Computed values

When Mg substituting for Mo at the (112)[1-10] symmetric tilt grain boundary in C11b MoSi2 (substituting on the most open Mo site, one solute atom per 0.82 nm²) is calculated with r2SCAN meta-GGA (remark: not checked against measurements), the E_seg vs. substitutional solute in bulk MoSi2 (E_seg < 0: segregation favored) is -1.19 eV.
We ran RPBE on substitutional Al on a Mo site at the tetragonal MoSi2(110)/β-Si3N4(0001) coincidence interface (Γ = 1/0.53 atoms/nm², 3:1 interface supercell, twisted by 29.9°, Si3N4 lattice strained 3.1% and 2.8%) (remark: not checked against measurements; an idealized interface, with no sites tried inside the Si3N4) and found that its segregation energy at the most stable site, relative to a substitutional site in bulk MoSi2 (negative = favorable segregation) is -2.90 eV.
We ran r2SCAN meta-GGA on Cl substituting for Si at the coincidence interface of tetragonal MoSi2(110) with N-terminated WC-type TaN(0001) (substituting for Si 1.2 Å from the interface plane, one solute atom per 0.71 nm², matched at 4:9 surface cells, rotated by 0.1°, TaN strained by 2.8% and 2.5%) (remark: not checked against measurements; an idealized interface, with no sites tried inside the TaN; the solute relaxes over 1 Å off that site) and found that its E_seg vs. substitutional solute in bulk MoSi2 (E_seg < 0: segregation favored) is -2.11 eV.
We ran DFT (PBEsol) on Al substituting for Si at the coincidence interface of tetragonal MoSi2(110) with O-terminated α-quartz SiO2(0001) (one solute atom per 1.59 nm², matched at 9:7 surface cells, rotated by 19°, SiO2 strained by 4.4% and 4%) (remark: not checked against measurements; an idealized interface, with no sites tried inside the SiO2; the partner has distorted) and found that its segregation energy at the most stable site, relative to a substitutional site in bulk MoSi2 (negative = favorable segregation) is -0.90 eV.
We ran DFT (PBEsol) on C substituted for Si at the coincidence interface of tetragonal MoSi2(110) and the TiN(001) surface (Γ = 1/1.06 atoms/nm², 6:12 interface supercell, twisted by 1.7°, TiN lattice strained 2.7% and -3.8%) (remark: not checked against measurements; an idealized interface, with no sites tried inside the TiN) and found that its segregation energy at the most stable site, relative to a substitutional site in bulk MoSi2 (negative = favorable segregation) is -1.98 eV.
When the As-for-Si substitution at the coincidence interface of Ru(0001) on tetragonal MoSi2(110) (solute at the most open Si position (substitutional), 1.24 nm² per solute, 7:19 matched surface cells, 4.2° in-plane twist, 1.6% and 1.3% strain on Ru) is calculated with r2SCAN meta-GGA (remark: not checked against measurements; an idealized interface, with no sites tried inside the Ru), the E_seg vs. substitutional solute in bulk MoSi2 (E_seg < 0: segregation favored) is -0.18 eV.